First-principles data

Compound, Space group, System, Method, Remark, net magnetic moment μ [μ_B/atom]
TiNiSi-type MnNiGe, -, -, N12, -, 0.97
hexagonal Sr2CoCuP2, P-6m2, "(11-20) facet, 7.8 Å film", PBEsol, -, 0.00
orthorhombic IrNi5, Amm2, -, optB88-vdW, -, 0.60
monoclinic Mn2As2O7, C2/m, -, r2SCAN+rVV10, not the ground state, 0.91
Ca2MnO4, -, "(010) film, about 14 Å thick (on the ordered crystal's own axes)", HSE06, -, 0.43
Li2MnTeO6, C2, -, OFR2, -, 0.30
BaVAs2O8, C2/m, "(100) surface, 12.3 Å film", r2SCAN, -, 0.03
rhombohedral NiGaSnSiO6, R3, -, r2SCAN+rVV10, -, 0.21
tetragonal CaCoF4, I41/a, "(001) facet, 5.5 Å film", r2SCAN, -, 0.50
Fe8N, -, "(101)-oriented slab, about 8 Å thick", HSE06, -, 2.56
hexagonal WCoGe, P-62m, "(10-10) facet, 5.2 Å film", PBEsol, -, 0.15
PtNi6Zn2, C2/m, "(100) surface, 3.8 Å film", HISS, -, 0.63